First-principles data

Formula & Space group & Case & experiment & Method & Remark & Result \\
\hline
Ta4Fe4Si7 & I4/mmm, #139 & - & - & r²SCAN & - & atomic volume 13.1 Å3/atom \\
CrPS3 & C2/m & - & - & r2SCAN+rVV10 & - & maximum atomic magnetic moment μ_max 2.70 μ_B; magnetisation μ0M 0.37 T; energetic preference for ferromagnetism over the lowest-lying alternative ordering 3 meV per magnetic atom \\
LiHf3S6 & P-3m1, #164 & - & - & r2SCAN+rVV10 & - & atomic volume 20.2 Å3/atom \\
Sb2TeSe2 & C2/m, #12 & - & - & r2SCAN+rVV10 & - & κph ∥ c (300 K, BTE, r2SCAN) 0.85 W m⁻¹ K⁻¹; direction-averaged phonon thermal conductivity of the isotopically pure crystal at 300 K from the Boltzmann transport equation with r2SCAN 0.95 W m⁻¹ K⁻¹; τ_4ph⁻¹/τ_tot⁻¹ for heat-carrying modes (r2SCAN-BTE, T = 300 K) 8.3 % \\
beta-Nb2N & P-31m, #162 & - & - & r²SCAN & - & line resistivity at 8 nm linewidth and 300 K (square cross-section, r2SCAN with any spin-orbit coupling correction) 38.2 uOhm cm; Drude relaxation time at 300 K (r2SCAN, with any spin-orbit correction) 9.9 fs; phonon contribution to the resistivity at 77 K from Ziman's formula with the r2SCAN functional and any spin-orbit coupling (SOC) correction 4.22 uOhm cm; plasma frequency (r2SCAN, with any SOC correction) 3.89 eV; temperature coefficient of the phonon-limited resistivity at 300 K (r2SCAN, with any spin-orbit correction) 0.385 % per K; electrical resistivity anisotropy ratio (max/min) 1.34 \\
GaAlN2 & P3m1 & - & - & DD-RSH-CAM with spin-orbit coupling & - & computed minimum direct energy gap less the fundamental gap with the dielectric-dependent range-separated hybrid DD-RSH-CAM 0.00 eV \\
CdI2-type MgBr2 & P-3m1, #164 & - & - & r2SCAN+rVV10 & - & κL along a at 300 K (BTE, r2SCAN) 6.19 W m⁻¹ K⁻¹; κ_lat,b (300 K, BTE, r2SCAN) 6.19 W m⁻¹ K⁻¹; κph ∥ c (300 K, BTE, r2SCAN) 0.96 W m⁻¹ K⁻¹; Λ at κ_cum/κL = 0.5 (r2SCAN phonon BTE, 300 K) 17.4 nm; direction-averaged phonon thermal conductivity of the isotopically pure crystal at 300 K from the Boltzmann transport equation with r2SCAN 4.48 W m⁻¹ K⁻¹; τ_4ph⁻¹/τ_tot⁻¹ for heat-carrying modes (r2SCAN-BTE, T = 300 K) 9.0 % \\
SrLaTe2 & R-3m, #166 & - & - & r2SCAN+rVV10 & - & ratio of the second-largest to the largest principal plasma energy 1; solar absorptance αs (flat surface) 68 %; daylight transmittance at a film thickness of 10 nm 83 %; localized surface plasmon resonance quality factor −ε1/ε2 at 1064 nm 1.40; power reflection coefficient at 1064 nm 60 %; reflectance difference between polarizations at 1064 nm 1 points \\
Hf3AlC & Cmcm, #63 & - & - & r2SCAN+rVV10 & - & net magnetization 0.00 μB/atom \\
NaGaW2O8 & C2/c & temperature: 300 & - & r2SCAN+U & - & r²SCAN+U Boltzmann transport lattice thermal conductivity κ_lat along [001] at 300 K 7.37 W m⁻¹ K⁻¹ \\
CsTaSBr4 & C2 & - & - & r²SCAN & - & computed Kane energy EP of the lowest direct interband transition 0.00 eV \\
imiterite (Ag2HgS2) & P2_1/c, #14 & - & - & r2SCAN+rVV10 & - & bulk modulus B0 66 GPa \\
AgIn5Te8 & P-42m, #111 & - & - & r²SCAN & - & r2SCAN high-frequency relative permittivity 9.06 \\
KCuZnTe2 & I-4m2, #119 & (103) slab & - & r2SCAN+rVV10 & may be polar & surface energy σ 0.33 J/m² \\
CdP4 & P21/c & - & - & r2SCAN with independent particles and HSE06's gap, where absorption reaches 1 per μm & by direct transitions alone, 0.33 eV above the indirect gap & absorption onset (α = 1 μm⁻¹) 1.35 eV \\
Ag2TeI4 & I4/m & - & - & r2SCAN+rVV10 & - & shear modulus 8 GPa; Young's modulus (Y) 20 GPa \\
SrZn2O3 & Immm, #71 & - & - & r²SCAN & - & κL along a at 300 K (BTE, r2SCAN) 4.53 W m⁻¹ K⁻¹; κ_lat,b (300 K, BTE, r2SCAN) 5.01 W m⁻¹ K⁻¹; κph ∥ c (300 K, BTE, r2SCAN) 4.11 W m⁻¹ K⁻¹; Λ at κ_cum/κL = 0.5 (r2SCAN phonon BTE, 300 K) 15.2 nm; direction-averaged phonon thermal conductivity of the isotopically pure crystal at 300 K from the Boltzmann transport equation with r2SCAN 4.58 W m⁻¹ K⁻¹; τ_4ph⁻¹/τ_tot⁻¹ for heat-carrying modes (r2SCAN-BTE, T = 300 K) 10.4 % \\
FeAsS & P2_1/c, #14 & - & band gap = 0.78 eV & r²SCAN & - & computed energy gap 0.83 eV \\
KAlTe2 & I4/mcm, #140 & - & - & r²SCAN & - & κL along a at 300 K (BTE, r2SCAN) 0.84 W m⁻¹ K⁻¹; κ_lat,b (300 K, BTE, r2SCAN) 0.84 W m⁻¹ K⁻¹; κph ∥ c (300 K, BTE, r2SCAN) 3.90 W m⁻¹ K⁻¹; Λ at κ_cum/κL = 0.5 (r2SCAN phonon BTE, 300 K) 10.6 nm; direction-averaged phonon thermal conductivity of the isotopically pure crystal at 300 K from the Boltzmann transport equation with r2SCAN 1.88 W m⁻¹ K⁻¹; τ_4ph⁻¹/τ_tot⁻¹ for heat-carrying modes (r2SCAN-BTE, T = 300 K) 22.2 % \\
BaSr2Ag4 & Immm, #71 & (112) slab & - & r²SCAN & - & work function φ 2.75 eV \\
Cu2Ag3 & P4/nmm, #129 & - & - & r²SCAN & - & net magnetization 0.00 μB/atom \\
Ti2CdN & P6_3/mmc, #194 & - & - & r²SCAN & - & shear modulus 92 GPa; Young's modulus (Y) 227 GPa \\
In3AlBi4 & P-43m, #215 & (210) slab & - & r²SCAN & - & surface energy σ 0.45 J/m² \\
CuAl3Sb2Te2 & P-4m2 & - & - & HSE06 & - & computed energy gap 1.64 eV \\
Y3AlO6 & R-3, #148 & - & - & G0W0 with spin-orbit coupling & - & computed energy gap 7.04 eV \\
Ag4SnSe4 & Cmcm, #63 & - & - & r2SCAN+rVV10 & - & atomic volume 25.1 Å3/atom \\
Zn2SiTe4 & I-42m, #121 & - & - & HSE06 & - & computed smallest direct band-gap energy Eg,dir 2.30 eV \\
β-Si3N4 & P63/m & - & - & G0W0@r2SCAN & - & computed lowest direct energy gap at the G0W0 level including spin–orbit interaction 6.98 eV; computed energy difference between the lowest direct and fundamental quasiparticle gaps (G₀W₀ including spin–orbit coupling) 0.23 eV \\
ZrV2O7 & Pa-3, #205 & - & - & HSE06 & - & net magnetization 0.00 μB/atom \\
Hg2CdTe2Se & Cmc2_1, #36 & (310) slab & - & r2SCAN+rVV10 & - & surface energy σ 0.27 J/m² \\
Ba3RhO5 & Immm, #71 & (001) slab & - & r²SCAN & - & surface energy σ 0.70 J/m² \\
Sr4Zn & I4/mmm, #139 & - & - & r²SCAN & - & shear modulus 10 GPa; Young's modulus (Y) 24 GPa \\